First-principles data

Crystal & Symmetry & Functional & Result \\
\hline
Cd$_{2}$Mg$_{4}$S$_{3}$Te$_{3}$ & P1 & PBEsol & low-frequency dielectric constant 9 \\
LaPt$_{2}$Sn$_{2}$ & I4/mmm & PBEsol & formation energy from the elements -0.9 eV/atom \\
AlGa3TiO8 & Cm & SevenNet-0 (machine-learned potential) & formation energy from the elements -2.4 eV/atom \\
HfLi$_{2}$Na$_{2}$O$_{4}$ & C2/m & PBEsol & formation energy from the elements -2.4 eV/atom \\